First-principles data

crystal	case	method	remark	result
elementary step SiClCH2CHCH2* + * → CH2CHCH2* + SiCl* on Si-terminated NiSi2(111)	-	rev-vdW-DF2	not checked against measurements	reaction energy (each species adsorbed separately) 0.46 eV
amorphous InGaZnO4 with a surface OH concentration of 6.9 × 10¹⁴ cm⁻²	etch step HCl(g) → Cl (on 1 Ga) + H (on 1 O) (HCl splitting its H-Cl bond, starting over Zn and O), surface unit cell of 1.16 nm²	ωB97M-V//r2SCAN+rVV10	not checked against measurements; one patch of a glass that a learned potential made; the surface is metastable, as it has a lower form	reaction energy (from the separated reactants to the product) -1.10 eV
CH2CCH* -> CHCCH* + H* on PtSi(011) with Si termination, in the b < a < c setting	-	rev-vdW-DF2	not checked against measurements	reaction energy (each species adsorbed separately) -0.40 eV
NH2/NH-terminated amorphous Si3N4 (4.3 NH2/nm², 4.3 NH/nm²)	reaction N-H* + MoO2Cl2 → N-MoO2Cl* + HCl at a full inhibitor layer of benzenethiol (bound by PhSH + NH2* → C6H5S* + NH3; 3.4 per nm²), less one molecule per cell,, 1.16 nm² surface unit cell	r2SCAN+rVV10	not checked against measurements; its edge-sharing tetrahedra may be unusually reactive; one patch of a glass that a learned potential made; other bonds change too; the slab has a lower form	reaction energy (from the separated reactants to the adsorbed products) -0.61 eV; reaction energy (from the separated reactants to the separated products) 0.14 eV
hydroxylated monoclinic ZrO2(-111), with 4.5 bridging OH per nm²	reaction O-Zr(NMe2)3* → O-Zr(NMe2)(NMeCH2)* + HNMe2 (hydrogen transfer between ligands; following O-H* + Zr(NMe2)4 → O-Zr(NMe2)3* + HNMe2; the grafted Zr is bonded to two O of the surface), 1.33 nm² cell	rev-vdW-DF2//r2SCAN+rVV10	not checked against measurements	reaction energy (to the separated products) 2.10 eV; reaction energy (to the separated products, at the best site found) 1.96 eV; reaction energy (to the adsorbed products, before desorption) 0.95 eV; desorption energy of the gaseous product 1.15 eV
the reaction CH3CH(CH2)NC(CH2)NC(CH3)CH3* → CH3CH(CH2)NC(CH2)N* + CH3CCH3* on Ni/Si-terminated NiSi(111)	-	RPBE//rev-vdW-DF2	not checked against measurements; the surface itself rearranges	reaction energy (each species adsorbed separately) -0.36 eV
bare Ru(0001)	reaction HfCl4 → HfCl3* + Cl* at a full inhibitor layer of hexafluoroacetylacetone (enol) (bound by Hhfac → C5HO2F6* + ½ H2; 2.5 per nm²), 1.57 nm² cell	rev-vdW-DF2//r2SCAN+rVV10	not checked against measurements; the inhibitors move aside, over an unknown barrier	reaction energy (from the separated reactants to the adsorbed products) -0.28 eV
Si0.5Ge0.5(100)-(2×1), with one H on each dimer atom	reaction Ge-H* + HfCl4 → Ge-Cl* + HfHCl3, 1.22 nm² cell	ωB97M-V//r2SCAN+rVV10	not checked against measurements; one random arrangement of the alloy	reaction energy (from the separated reactants to the adsorbed products) 0.41 eV; reaction energy (from the separated reactants to the separated products) 1.26 eV; desorption energy of the gaseous product 0.86 eV
elementary step cyclo[CH2CH2CH2CHCH]* → cyclo[CH2CH2CHCHCH]* + H* on the Mo(321) surface	-	optB88-vdW//rev-vdW-DF2	not checked against measurements	reaction energy (each species adsorbed separately) -0.55 eV
CHCHCHCHCHCO* + O* -> CCHCHCHCHCO* + OH* on Rh (111)	-	r2SCAN+rVV10//rev-vdW-DF2	not checked against measurements; the slab's lower magnetic state isn't used	reaction energy (each species adsorbed separately) -0.01 eV
the reaction AlHF* → AlF* + H* on Al/Co-terminated CoAl(110)	-	RPBE//rev-vdW-DF2	this method puts whole depositions too far uphill	reaction energy (each species adsorbed separately) -0.15 eV
non-crystalline SiO2 with an areal fluorine density of 4.1 atoms nm⁻²	reaction BuSH → SBu* + H* (by S-H scission, opening one of the surface's Si-O bonds; BuSH = butanethiol), 1.45 nm² surface unit cell	r2SCAN+rVV10	not checked against measurements; one patch of a glass that a learned potential made; the slab has a lower form	reaction energy (from the separated reactants to the adsorbed products) -0.22 eV
Si(100)-(2×1), with one H on each dimer atom	reaction Si-H* + BuSH → Si-SBu* + H2 (BuSH = butanethiol), 1.18 nm² cell	rev-vdW-DF2//r2SCAN+rVV10	not checked against measurements	reaction energy (from the separated reactants to the adsorbed products) -0.76 eV; reaction energy (from the separated reactants to the separated products) -0.78 eV
the reaction CHCHC* → C2H2* + C* on Al-terminated θ-CuAl2(001)	-	optB88-vdW//rev-vdW-DF2	not checked against measurements	reaction energy (each species adsorbed separately) 0.52 eV
pristine W(110)	reaction [C6H5N]H* + Mo(NtBu)2(NMe2)2 → [C6H5N]Mo(NtBu)2(NMe2)* + HNMe2 (Mo(NtBu)2(NMe2)2 = bis(tert-butylimido)bis(dimethylamido)molybdenum) at a full inhibitor layer of aniline (bound by aniline → C6H6N* + ½ H2; 2.0 per nm²), 1.48 nm² surface unit cell	optB88-vdW//r2SCAN+rVV10	not checked against measurements	reaction energy (from the separated reactants to the adsorbed products) -1.27 eV; reaction energy (from the separated reactants to the separated products) -1.31 eV
loss of one F atom from adsorbed SiHF to the surface, forming SiH* and F*, on Si-terminated Mo3Si(110)	-	optB88-vdW//rev-vdW-DF2	not checked against measurements	reaction energy (each species adsorbed separately) 0.12 eV
reaction SiCH3* + H* → CH4* + Si* on Ru/Si-terminated CsCl-type RuSi(110)	-	optB88-vdW//rev-vdW-DF2	not checked against measurements	reaction energy (each species adsorbed separately) 0.38 eV
the reaction AlH(EtCp)* → Al(EtCp)* + H* on Al-terminated RuAl(100)	-	r2SCAN+rVV10//rev-vdW-DF2	this method puts whole depositions too far uphill	reaction energy (each species adsorbed separately) 0.76 eV
non-crystalline RuO2 skin on Ru(0001) carrying 3.8 OH groups per nm² (native oxide of ruthenium, modelled)	reaction [C4H9S]* + Ru(tmm)(CO)3 → [C4H9S]Ru(tmm)(CO)2* + CO (Ru(tmm)(CO)3 = tricarbonyl(trimethylenemethane)ruthenium) at a full inhibitor layer of butanethiol (bound by BuSH + OH* → C4H9S* + H2O; 3.8 per nm²), less one molecule per cell,, 1.57 nm² surface unit cell	r2SCAN+rVV10	not checked against measurements; its electronic state is in doubt; one patch of a glass that a learned potential made; the reference layer relaxed to a lower form	reaction energy (from the separated reactants to the adsorbed products) 0.68 eV; reaction energy (from the separated reactants to the separated products) 0.94 eV
amorphous silicon oxycarbide with 9% C and no H (modelled as Si42C10O64)	reaction Si-C + NH3 → Si-NH2 + H-C of one molecule with one Si-C bond, at one 1.94 Å bond picked for a low transition state, with the attacked Si bonded to 3 O and 1 C, and the leaving C to 4 Si at angles of 106°, 110° and 114° to the bond	rev-vdW-DF2 on r2SCAN+rVV10 geometries	the same calculation in r2SCAN+rVV10 missed its lab check on reaction energies; the glass is a bond-switching model	reaction energy (from the free gas and the empty glass, negative if favourable) -0.44 eV
hydroxylated monoclinic HfO2(-111) surface with terminal and bridging OH densities of 2.3 and 2.3 nm⁻², respectively	reaction O-H* + O-Hf(C5H5)(NMe2)2* → (O)2Hf(C5H5)(NMe2)* + HNMe2 (later ligand exchange; following O-H* + HfCp(NMe2)3 → O-Hf(C5H5)(NMe2)2* + HNMe2; the grafted Hf is bonded to two O of the surface), surface cell area 1.31 nm²	HSE06-D3(BJ)//r2SCAN+rVV10	not checked against measurements	reaction energy (to the separated products) 0.98 eV; reaction energy (to the adsorbed products, before desorption) 0.39 eV; desorption energy of the gaseous product 0.59 eV
decomposition of adsorbed CH3NH to adsorbed CH3 and adsorbed NH on the Cu(111) surface	-	RPBE//rev-vdW-DF2	not checked against measurements	reaction energy (each species adsorbed separately) 0.67 eV
organosilicate glass (SiCOH) with CH2 as a quarter of its bridges (modelled as Si32C16O48H32)	reaction Si-C + H2O → Si-OH + H-C of one molecule with one Si-C bond, at one 1.86 Å bond picked as typical, with the attacked Si bonded to 3 O and 1 C, and the leaving C to 2 H and 2 Si at angles of 106°, 109° and 117° to the bond	PBE0-D3(BJ) on r2SCAN+rVV10 geometries	the same calculation in r2SCAN+rVV10 missed its lab check on reaction energies; the glass is a bond-switching model	reaction energy (from the free gas and the empty glass, negative if favourable) -0.21 eV
the reaction AlH2(N(CH3)3)* → AlH2* + N(CH3)3* on Al/Ir-terminated IrAl(110)	-	optB88-vdW//rev-vdW-DF2	this method puts whole depositions too far uphill; a bond is so stretched that an adsorbate may be little more than its pieces	reaction energy (each species adsorbed separately) 0.13 eV